Simulation summary

amorphous Si2N2O, reaction Si-N + HCl → Si-Cl + H-N of one molecule with one Si-N bond, at one 1.87 Å bond picked for a low product, with the attacked Si bonded to 1 O and 3 N, and the leaving N to 3 Si at angles of 89° and 153° to the bond, with the molecule beside it, before it reacts by r²SCAN+rVV10 (remark: a learned potential made the glass) => q_Bader(attacked Si) 3.10 e, partial charge (Bader) on the leaving N -2.27 e, partial charge (Bader) on the molecule's Cl -0.35 e, Bader charge of the transferred hydrogen 0.31 e
amorphous Si36O75H6 cell representing SiO2 with one OH per six silicon atoms, reaction Si-OH + CH3OH → Si-OCH3 + H2O of one molecule with one Si-OH bond, at one 1.62 Å bond picked for a low product, with the attacked Si bonded to 4 O, and the leaving O to 1 H and 1 Si at an angle of 115° to the bond, with the molecule beside it, before it reacts by r²SCAN+rVV10 (remark: the glass is a bond-switching model) => q_Bader(attacked Si) 3.26 e, partial charge (Bader) on the leaving O -1.49 e, partial charge (Bader) on the molecule's O -1.16 e, Bader charge of the transferred hydrogen 0.62 e
amorphous silicon oxycarbide with 9% C and no H (modelled as Si42C10O64), reaction Si-O + CH3OH → Si-OCH3 + H-O of one molecule with one Si-O bond, at one 1.67 Å bond picked for a low transition state, with the attacked Si bonded to 4 O, and the leaving O to 2 Si at an angle of 133° to the bond, with the molecule beside it, before it reacts by r²SCAN+rVV10 (remark: the glass is a bond-switching model; other bonds change too) => q_Bader(attacked Si) 3.26 e, partial charge (Bader) on the leaving O -1.62 e, partial charge (Bader) on the molecule's O -1.24 e, Bader charge of the transferred hydrogen 0.65 e
a-HfSiO4, reaction Si-O + CH3OH → Si-OCH3 + H-O of one molecule with one Si-O bond, product structure for a typical bond of length 1.63 Å, where the Si under attack has 4 O neighbors and the departing O has 1 Si and 1 Hf, at 137° to the bond by r²SCAN+rVV10 (remark: a learned potential made the glass; other bonds change too; the attacked bond doesn't fully break) => q_Bader(attacked Si) 3.24 e, partial charge (Bader) on the leaving O -1.47 e, partial charge (Bader) on the molecule's O -1.43 e, Bader charge of the transferred hydrogen 0.65 e
hybrid organosilica glass (SiCOH) with CH2 substituted for one in four bridging oxygens (simulation cell Si32C16O48H32), reaction Si-O + H2S → Si-SH + H-O of one molecule with one Si-O bond, in the product for a single 1.62 Å bond picked because its product lies low, with 4 O on the attacked Si and 2 Si on the leaving O at 131° to the bond by r²SCAN+rVV10 (remark: the glass is a bond-switching model) => q_Bader(attacked Si) 3.15 e, partial charge (Bader) on the leaving O -1.48 e, partial charge (Bader) on the molecule's S -0.71 e, Bader charge of the transferred hydrogen 0.66 e
hydrogenated amorphous silicon carbide (SiC:H) with 42% H (modelled as Si40C44H60), reaction Si-Si + HBr → Si-Br + H-Si of one molecule with one Si-Si bond, at one 2.39 Å bond picked as typical, with the attacked Si bonded to 1 H, 2 C and 1 Si, and the leaving Si to 2 C and 2 Si at angles of 95°, 115° and 130° to the bond, at the transition state by r²SCAN+rVV10 (remark: the glass is a bond-switching model; the highest of 2 saddles) => q_Bader(attacked Si) 2.34 e, partial charge (Bader) on the leaving Si 1.39 e, partial charge (Bader) on the molecule's Br -0.44 e, Bader charge of the transferred hydrogen -0.18 e
hydrogenated amorphous silicon carbonitride (SiCN:H) with 21% H (modelled as Si46N32C26H28), reaction Si-N + H2 → Si-H + H-N of one molecule with one Si-N bond, at one 1.94 Å bond picked for a low transition state, with the attacked Si bonded to 2 N and 2 C, and the leaving N to 3 Si at angles of 103° and 144° to the bond, before the molecule comes by r²SCAN+rVV10 (remark: the glass is a bond-switching model) => q_Bader(attacked Si) 2.79 e, partial charge (Bader) on the leaving N -2.25 e